Simulation summary

* monoclinic ZrO2 [P21/c, no. 14], Sc_Zr–Nb_Zr pair, charge -1, spin 1/2, about C1 symmetry, nucleus: Zr with 7 O at 2.04 to 2.29 Å, 3.41 Å from the atom with the most spin: HSE06 hybrid DFT (remark: hardly checked against measurements for such a metal; the isotropic part lacks core polarization) anisotropic component (A∥ − A_iso)/2 of the ⁹¹Zr hyperfine tensor 0.67 MHz
* ordered Hf0.5Zr0.5O2 [Pc, no. 7], W_Hf–La_Zr pair, polar orthorhombic phase, Hf and Zr in alternate (001) planes, charge 0, spin 1/2, about C1 symmetry, nucleus: Zr with 7 O at 2.03 to 2.26 Å, 3.48 Å from the atom with the most spin: HSE06 hybrid DFT (remark: hardly checked against measurements for such a metal; the isotropic part lacks core polarization) anisotropic component (A∥ − A_iso)/2 of the ⁹¹Zr hyperfine tensor -0.43 MHz